decomposition of adsorbed Ni(CH3N(CH2)CH2CH2N(CH3)CH3) to an adsorbed Ni atom and adsorbed CH3N(CH2)CH2CH2N(CH3)CH3 on the Al-terminated (10-11) surface of Ni2Al3 by harmonic transition-state theory on RPBE//rev-vdW-DF2 (remark: the surface itself rearranges; a lower minimum than the products' lies just after the saddle) → log10 of the backward rate constant in s⁻¹ (300 °C, per site at unit coverages) 3.5
surface reaction SiH2Cl2* → SiH2Cl* + Cl* on silicon-terminated TaSi2(10-12) precovered with 3.9 N(CH3)2/nm², supercell area of 1.53 nm² by harmonic transition-state theory on r²SCAN+rVV10//rev-vdW-DF2 (remark: the same calculation in rev-vdW-DF2 missed its lab check on clean surfaces' barriers; the layer rearranges into a higher form than its reference, and a lower one may exist; further bonds break past the saddle) → log10 of the backward rate constant in s⁻¹ (300 °C, per site at unit coverages) -0.1, log10 of the reaction probability per collision from the gas (300 °C, if the layer doesn't block it) -9.5
the reaction Ir(C2H4)2(acac)* + O* → Ir(C2H4)2* + CH3C(O)2CHC(CH3)O* on Ir(100), acac: acetylacetonate by harmonic transition-state theory on r²SCAN+rVV10//rev-vdW-DF2 (remark: the same calculation in rev-vdW-DF2 missed its lab check on barriers; a bond is so stretched that an adsorbate may be little more than its pieces; the path may rise further; only an estimate, as no saddle converged) → log10 of the backward rate constant in s⁻¹ (300 °C, per site at unit coverages) -2.6
reaction HCl* → Cl* + H* on Si-terminated PtSi(011) (axes b < a < c) precovered with 6.3 Cl per nm², supercell area of 1.58 nm² by harmonic transition-state theory on rev-vdW-DF2 (remark: this method missed its lab check on clean surfaces' barriers; the layer rearranges into a higher form than its reference, and a lower one may exist; the surface itself rearranges) → log10 of the backward rate constant in s⁻¹ (300 °C, per site at unit coverages) 6.9
decomposition of the ZnI adsorbate to Zn and I adatoms on molybdenum (110) by harmonic transition-state theory on r²SCAN+rVV10//rev-vdW-DF2 (remark: the same calculation in rev-vdW-DF2 missed its lab check on barriers) → log10 of the backward rate constant in s⁻¹ (300 °C, per site at unit coverages) 9.6
the reaction Rh(cyclo[CH2CH2CHCHCH2CHCHCH])(EtCp)* → Rh(EtCp)* + cyclo[CH2CH2CHCHCH2CHCHCH]* on Rh(100) by harmonic transition-state theory on r²SCAN+rVV10//rev-vdW-DF2 (remark: the same calculation in rev-vdW-DF2 missed its lab check on barriers; close to its periodic image, so may depend on the cell's size; the barrier may be far too high, as the path may not begin at the reactant's lowest pose; the path may not begin at the reactant's pose; DFT didn't follow the whole path; the saddle is mainly another motion than the bond's breaking) → log10 of the backward rate constant in s⁻¹ (300 °C, per site at unit coverages) 3.5
reaction Ru(cyclo[CCHCHCHCH])* → Ru* + cyclo[CCHCHCHCH]* on Ru/Si-terminated CsCl-type RuSi(110) precovered with 14.4 Si per nm², supercell area of 0.97 nm² by harmonic transition-state theory on rev-vdW-DF2 (remark: this method missed its lab check on clean surfaces' barriers; the surface itself rearranges; the layer rearranges into a higher form than its reference, and a lower one may exist; only an estimate, as no saddle converged) → log10 of the backward rate constant in s⁻¹ (300 °C, per site at unit coverages) -4.4
the reaction SiCl3N(CH3)2* → N(CH3)2* + SiCl3* on Co/Si-terminated CoSi2(110) by harmonic transition-state theory on RPBE//rev-vdW-DF2 (remark: DFT didn't follow the whole path) → log10 of the backward rate constant in s⁻¹ (300 °C, per site at unit coverages) -0.8, log10 of the reaction probability per collision from the gas (300 °C) -17.5
the reaction Si3H8* → SiH3SiH2SiH2* + H* on Si-terminated IrSi(011) (axes b < a < c) precovered with 5.1 F per nm², 1.57 nm² cell by harmonic transition-state theory on r²SCAN+rVV10//rev-vdW-DF2 (remark: the same calculation in rev-vdW-DF2 missed its lab check on clean surfaces' barriers) → log10 of the backward rate constant in s⁻¹ (300 °C, per site at unit coverages) -3.9
reaction Hf(cyclo[C(CH2)CHCHCHCH])(CH3O)(MeCp)(CH3)* → Hf(CH3O)(MeCp)(CH3)* + cyclo[C(CH2)CHCHCHCH]* on Hf/N-terminated HfN(100) by harmonic transition-state theory on optB88-vdW//rev-vdW-DF2 (remark: the same calculation in rev-vdW-DF2 missed its lab check on barriers; the saddle has no imaginary mode on a rigid slab) → log10 of the backward rate constant in s⁻¹ (300 °C, per site at unit coverages) 6.5
Si3H8(ad) → SiH3SiHSiH3(ad) + H(ad) on Ni/Si-terminated NiSi(111) precovered with 6.9 × 10¹⁴ Cl atoms/cm², supercell area of 1.16 nm² by harmonic transition-state theory on r²SCAN+rVV10//rev-vdW-DF2 (remark: the same calculation in rev-vdW-DF2 missed its lab check on clean surfaces' barriers; the layer rearranges into a higher form than its reference, and a lower one may exist; no saddle was found on the path) → log10 of the backward rate constant in s⁻¹ (300 °C, per site at unit coverages) 3.7
surface reaction AlH(CH3)2* → Al(CH3)2* + H* on aluminum-terminated RuAl(100) precovered with 11.2 CO/nm², supercell area of 1.07 nm² by harmonic transition-state theory on optB88-vdW//rev-vdW-DF2 (remark: the same calculation in rev-vdW-DF2 missed its lab check on clean surfaces' barriers; the layer rearranges into a higher form than its reference, and a lower one may exist; an adsorbed state may be short-lived; the surface itself rearranges) → log10 of the backward rate constant in s⁻¹ (300 °C, per site at unit coverages) 4.0